First-principles data

BiSb2 (Cm) by r²SCAN+rVV10 → work function difference ΔΦ between the two faces of the monolayer 0.43 eV, vertical distance between the top and bottom atoms of a layer 1.69 Å, layer-to-layer distance in the crystal 3.87 Å, shortest interlayer contact distance d_min 3.41 Å
rhombohedral ZnSn₃Sb₄ (R3m, #160) by r²SCAN+rVV10 → work function difference ΔΦ between the two faces of the monolayer 0.75 eV, vertical distance between the top and bottom atoms of a layer 12.88 Å, layer strain upon isolation from the bulk 0.0 %, layer-to-layer distance in the crystal 16.88 Å, shortest interlayer contact distance d_min 4.01 Å